According to transition-state theory on optB88-vdW//r²SCAN+rVV10 (no better than guessing on published processes), the initial uptake of tetrakis(dimethylamido)hafnium after the inhibitor 3-hexyne (100 Pa; a layer with a one-molecule gap in each cell wherever it stays) on clean Co(0001) surface versus an a-HfO2 surface with 6.7 OH groups per nm² (10 Pa precursor partial pressure) (remark: r2SCAN+rVV10 missed its lab check on sticking probabilities; first steps on ideal surfaces, not a film's selectivity; one patch of a glass that a learned potential made; this approach missed its lab check on selectivity; uptake on Co(0001) is rough) has a lg of the substrate-to-substrate uptake rate ratio, Co(0001) divided by HfO2, T = 150 °C of -9.6, a lg of the substrate-to-substrate uptake rate ratio, Co(0001) divided by HfO2, T = 250 °C of -9.5 and a lg of the substrate-to-substrate uptake rate ratio, Co(0001) divided by HfO2, T = 350 °C of -9.5.